| Formula | Space group | System | Functional | net spin magnetisation per cell [Bohr magnetons] | Largest single-site spin moment (m_max) [Bohr magnetons] |
|---|---|---|---|---|---|
| La2SiO5 | P2_1/c, No. 14 | vanadium dopant on a Si site, 1/4 substitution | r²SCAN+rVV10 | 1 | 0.713 |